B2GP-PLYP-D3(BJ)//ωB97X-D3(BJ) run on Mg(OH)(CH3COCHCOCH3) + e⁻ → Mg(OH)⁺ + CH3COCHCOCH3 + 2 e⁻, gas phase, acac: acetylacetonato (remark: not checked against measurements) finished: 0 K thermochemical threshold energy = 12.72 eV
B2GP-PLYP-D3(BJ)//ωB97X-D3(BJ) run on the gas-phase dissociative ionization e⁻ + PdCp2 → PdCp⁺ + Cp + 2 e⁻ (remark: not checked against measurements; a ground state's spin is unsure) finished: 0 K thermochemical threshold energy = 9.43 eV
CCSD(T)//ωB97X-D3(BJ) run on gas-phase ion-pair formation e⁻ + Cu(OtBu) → Cu⁻ + OtBu⁺ (rearranged) + e⁻ (remark: not checked against measurements) finished: 0 K thermochemical threshold energy = 7.63 eV
CCSD(T)//ωB97X-D3(BJ) run on gas-phase dissociative ionization e⁻ + ScCl2(OiPr) → ScCl2 + OiPr⁺ (rearranged) + 2 e⁻ (remark: not checked against measurements) finished: 0 K thermochemical threshold energy = 11.29 eV
ωB97M-V//ωB97X-D3(BJ) run on gas-phase dissociative ionization e⁻ + As(NH2)(OtBu)2 → As(OtBu)2⁺ + NH2 + 2 e⁻ (remark: not checked against measurements) finished: 0 K thermochemical threshold energy = 9.47 eV
PBE0-D3(BJ)//ωB97X-D3(BJ) run on gas-phase dissociative ionization e⁻ + PMe2(NEtMe) → PMe2⁺ + NEtMe + 2 e⁻ (remark: not checked against measurements) finished: 0 K thermochemical threshold energy = 10.75 eV
PBE0-D3(BJ)//ωB97X-D3(BJ) run on the gas-phase dissociative ionization e⁻ + AsMe2(NEtMe) → AsMe(NEtMe)⁺ + CH3 + 2 e⁻ (remark: not checked against measurements) finished: 0 K thermochemical threshold energy = 8.84 eV
PBE0-D3(BJ)//ωB97X-D3(BJ) run on reaction Cr(CO)5(OH2)(g) + e⁻ → Cr(CO)4(OH2)⁺(g) + CO(g) + 2e⁻ (remark: not checked against measurements; the double hybrid and the other functionals disagree; a ground state's spin is unsure) finished: 0 K thermochemical threshold energy = 8.44 eV
r2SCAN-D4//ωB97X-D3(BJ) run on gas-phase dissociative electron attachment e⁻ + PtF(acac) → Pt(acac) + F⁻, acac: acetylacetonato (remark: not checked against measurements) finished: 0 K thermochemical threshold energy = 1.39 eV
ωB97M-V//ωB97X-D3(BJ) run on the gas-phase ion-pair formation e⁻ + SnMe(NMe2)2 → SnMe(NMe2)⁻ + NMe2⁺ (rearranged) + e⁻ (remark: not checked against measurements) finished: 0 K thermochemical threshold energy = 6.33 eV
PBE0-D3(BJ)//ωB97X-D3(BJ) run on gas-phase dissociative electron attachment e⁻ + ScH(OiPr)2 → ScH(OiPr) + OiPr⁻ (remark: not checked against measurements) finished: 0 K thermochemical threshold energy = 3.30 eV
ωB97M-V//ωB97X-D3(BJ) run on the gas-phase dissociative electron attachment e⁻ + Cu(nacnac)(CNMe) → Cu(CNMe) + nacnac⁻, CNMe: methyl isocyanide, nacnac: N,N'-dimethyl-2,4-pentanediiminato (remark: not checked against measurements) finished: 0 K thermochemical threshold energy = 2.51 eV
r2SCAN-D4//ωB97X-D3(BJ) run on the gas-phase dissociative ionization e⁻ + Ti(NMe2)3(O2CH) → Ti(NMe2)3 + O2CH⁺ (rearranged) + 2 e⁻ (remark: not checked against measurements) finished: 0 K thermochemical threshold energy = 12.71 eV
CCSD(T)//ωB97X-D3(BJ) run on gas-phase dissociative ionization e⁻ + Si(OH)(OEt)2 → Si(OEt)2 + OH⁺ + 2 e⁻ (remark: not checked against measurements) finished: 0 K thermochemical threshold energy = 16.27 eV
CCSD(T)//ωB97X-D3(BJ) run on gas-phase dissociative ionization e⁻ + ZnMe(iBu) → Zn(iBu)⁺ + CH3 + 2 e⁻ (remark: not checked against measurements) finished: 0 K thermochemical threshold energy = 9.89 eV
CCSD(T)//ωB97X-D3(BJ) run on gas-phase dissociative electron attachment e⁻ + YEt2(NH2) → YEt(NH2) + C2H5⁻ (remark: not checked against measurements) finished: 0 K thermochemical threshold energy = 2.99 eV